Computed values

compound & space group & system & functional & remark & result \\
\hline
TiNbC₂ (110) surface & P4/mmm & d_slab = 8.8 Å & rev-vdW-DF2 & doubtful: it includes the strain energy of another functional's geometry & surface energy 1.80 J/m2 \\
LiBC & P63/mmc & (11-20) surface, 6.9 Å film & HSE06@PBE & - & electron affinity 3.03 eV \\